Simulation summary

Q: What does r2SCAN+SOC give for AuGeAs2 (C2/m) (at 10 GPa)?
A: The DOS near EF (about ±0.2 eV) is 0.313 states/eV per atom and the average vF is 9.504 10⁵ m/s.

Q: What does DFT (LDA) give for CuAuMnGeSe₄ (I4̄, No. 82) (remark: doubtful: it includes the strain energy of another functional's geometry)?
A: The formation energy from the elements is -0.07 eV atom⁻¹.

Task: estimate the DFT-r2SCAN result for PtZn₂Si (P6₃/mmc, No. 194) (same cell size and shape as PtZn₂Al).
Answer: DOS near EF (about ±0.2 eV) 0.197 states/eV per atom

Q: What does DFT-r2SCAN give for SiGe (Fmmm) (-1.5% biaxial strain in the (001) plane)?
A: The strain energy per atom is 5.194 meV/atom and the average in-plane stress (tensile positive) is -2.386 GPa.

Q: What does r2SCAN+D3(BJ) give for SnAsSe (Pnna, No. 52)?
A: The formation energy from the elements is -0.24 eV atom⁻¹.

Task: estimate the DFT-HSE06 result for Sn2Si2Ge3C (Cmm2).
Answer: calculated band gap 0.00 eV

Q: What does DFT-PBEsol give for MgCdGe₂P₃As (P1, No. 1) (uniaxial [010] strain of +1.5%) (remark: without LO-TO splitting)?
A: The highest-frequency Γ mode without LO–TO splitting is 372 cm^-1.

Q: What does DFT-r2SCAN give for Li₂HgSiSe₃Te (Cm, No. 8)?
A: The formation energy from the elements is -0.76 eV atom⁻¹.

Task: estimate the PET-MAD-S 1.6 (machine-learned potential) result for Na₅BrI₄ (I4/mmm, No. 139).
Answer: V/N 31.9 Å³ per atom

Q: What does DFT-HSE06 give for YNiAuZn (R3m, No. 160) (remark: without LO-TO splitting)?
A: The highest-frequency Γ mode without LO–TO splitting is 201 cm^-1.

Q: What does DFT-PBEsol give for MgHg₃Te₄ (R3m, No. 160)?
A: The formation energy from the elements is -0.31 eV atom⁻¹.

Q: What does DFT-PBEsol give for TlSbF₄ (C2, No. 5)?
A: The lowest q = 0 optical phonon frequency ν_opt (minus sign if imaginary) is 42.53 cm^-1, the average high-frequency dielectric constant is 2.987 and the mean long-wavelength refractive index is 1.728.

Q: What does HSE12s give for Nb₅Cr (Cmmm, No. 65) ((010) in-plane biaxial strain of -3.6%)?
A: The V/N is 16.7 Å³ per atom.

Q: What does r2SCAN+SOC give for Ca₂Y₂AgAuTe₆ (Amm2, No. 38) (+2% biaxial strain parallel to (001), zero out-of-plane strain)?
A: The calculated band gap is 0.91 eV.

Q: What does DFT-r2SCAN give for NbVCo₁₀ (C2/m, No. 12) (remark: doubtful)?
A: The DOS near EF (about ±0.4 eV) is 0.825 states/eV per atom, the electron spin polarization in an energy window around EF is -56.09 %, the highest Γ-point phonon frequency of the simulation cell is 280.7 cm^-1, the largest local magnetic moment (spin contribution) is 1.787 Bohr magnetons and the enthalpy of mixing ΔH_mix from the Cmmm end members VCo₅ and NbCo₅ is 10.16 meV/atom.

Task: estimate the vdW-DF3-opt1 result for zincblende ZnS ((110) in-plane biaxial strain of +1.6%).
Answer: calculated band gap 1.82 eV
When unstrained ZnS (sphalerite, F-43m) is measured, the band gap is 3.54 eV (298 K).